DFT results

ZrNbTi2Si4 (space group Pm) by optPBE-vdW => volume per atom 16.0 Å^3/atom
RuAl5 (space group P-62m) by DFT (LDA) => volume per atom 14.4 Å^3/atom